First-principles data

When a neutral vacant O site (Va(O)) (6-fold site) in potassium metaborate (R-3c) (pure-element reservoirs, 48-atom supercell) is calculated with DFT (r2SCAN), the formation energy is 6.54 eV.
We ran DFT (r2SCAN) on a neutral vacant Zr site (Va(Zr)) (10-fold site) in ZrSb (Cmcm) (supercell of 36 atoms, under antimony-rich conditions) and found that its formation energy is 1.53 eV.
When neutral Ga on the As site (Ga(As)) (next to 1 Al and 3 Ga) in Ga2Al4As3Sb3 (P3m1) (pure-element reservoirs, 48-atom supercell) is calculated with DFT (r2SCAN), the formation energy is 2.26 eV.
When a neutral Lu vacancy (17-fold site) in Lu5Si3O (Fmmm) (36-atom cell, from the pure elements) is calculated with DFT (PBEsol), the formation energy is 2.64 eV.
We ran PET-OMat-S (machine-learned potential) on a neutral vacant Pt site (Va(Pt)) (site 4 of 5) in Pt5S4Se5Te (P3m1) (pure-element reservoirs, 45-atom supercell) (remark: doubtful: it includes the strain energy of another functional's geometry) and found that its formation energy is 3.16 eV.
When neutral Co on the Nb site (Co(Nb)) in Nb4CoAs (P4/mcc) (pure-element reservoirs, 24-atom supercell) is calculated with DFT (r2SCAN), the formation energy is 1.80 eV.
We ran DFT (PBEsol) on a neutral vacant Br site (Va(Br)) in argyrodite Li6PO5Br (pure-element reservoirs, 52-atom supercell) and found that its formation energy is 4.32 eV.
We ran r²SCAN+SOC on a neutral Zr-on-Pd antisite (site 3 of 4) in MgZr2Pd9 (P4/mmm) (24-atom cell, from the pure elements) (remark: doubtful: it includes the strain energy of another functional's geometry) and found that its formation energy is 1.82 eV.
When neutral Mn on the Cu site (Mn(Cu)) in TlCuMnSe2 (I-4m2) (pure-element reservoirs, 25-atom supercell) is calculated with DFT (PBEsol) (remark: not the ground state), the formation energy is 0.82 eV.
We ran DFT (r2SCAN) on neutral Sr on the Y site (Sr(Y)) (site 3 of 3) in SrY3In4 (P4/mmm) (pure-element reservoirs, 32-atom supercell) and found that its formation energy is 0.47 eV.
When a neutral vacant In site (Va(In)) in Ti6PdIn (Pm-3) (pure-element reservoirs, 32-atom supercell) is calculated with BLYP (remark: doubtful: it includes the strain energy of another functional's geometry), the formation energy is 2.16 eV.
We ran DFT (r2SCAN) on a neutral Pd vacancy in ZrRhPdAu (Pmmm) (32-atom cell, from the pure elements) and found that its formation energy is 2.08 eV.
We ran PET-OMat-S (machine-learned potential) on neutral Se on the Sc site (Se(Sc)) (site 2 of 3) in Sc5AsSe4 (Immm) (pure-element reservoirs, 30-atom supercell) and found that its formation energy is 2.03 eV.
We ran PET-OMat-S (machine-learned potential) on neutral vanadium on the Fe site in VRuFePt (Pmmm) (pure-element reservoirs, 32-atom supercell) and found that its formation energy is -0.21 eV.
When a neutral vacant Ir site (Va(Ir)) in BaIr (P6_3/mmc) (supercell of 32 atoms, under barium-rich conditions) is calculated with DFT (PBEsol) (remark: doubtful), the formation energy is 1.14 eV.
We ran SevenNet-0 (machine-learned potential) on neutral Ga on the Rh site (Ga(Rh)) (6-fold site) in Rh5GaS8 (F222) (pure-element reservoirs, 28-atom supercell) (remark: doubtful) and found that its formation energy is -0.36 eV.
We ran DFT (r2SCAN) on neutral Au on the Al site (Au(Al)) (5-fold site) in BaAuAl6 (P4/mmm) (pure-element reservoirs, 32-atom supercell) and found that its formation energy is -1.24 eV.
We ran DFT (r2SCAN) on a neutral C vacancy in alpha-CTa2 (P-3m1) (27-atom cell, Ta-rich) and found that its formation energy is 1.17 eV.
We ran DFT (PBEsol) on a neutral vacant Al site (Va(Al)) in Hf2AlSi2 (Immm) (pure-element reservoirs, 30-atom supercell) and found that its formation energy is 0.64 eV.
We ran DFT (r2SCAN) on a neutral In vacancy in TlSe-type InGaSe2 (I4/mcm) (32-atom cell, from the pure elements) (remark: doubtful: a reported test of magnetic order or of stability may not show what is said of it) and found that its formation energy is 1.27 eV.
We ran DFT (r2SCAN) on a neutral vacant S site (Va(S)) (site 3 of 4) in Mg2Zn3S4Se (Cm) (pure-element reservoirs, 30-atom supercell) and found that its formation energy is 4.18 eV.
We ran DFT (r2SCAN) on a neutral vacant Si site (Va(Si)) (next to 8 Mo and 2 Si) in Mo9NiSi6 (C2) (pure-element reservoirs, 32-atom supercell) and found that its formation energy is 2.27 eV.
We ran rVV10 on a neutral S interstitial (S(i)) in PVS4 (P-1) (pure-element reservoirs, 36-atom supercell) (remark: doubtful) and found that its formation energy is 0.86 eV.
We ran hybrid DFT (HSE06) on a neutral vacant Ga site (Va(Ga)) in LaPdGa2Al4 (P4/mmm) (pure-element reservoirs, 32-atom supercell) (remark: doubtful: it includes the strain energy of another functional's geometry) and found that its formation energy is 1.74 eV.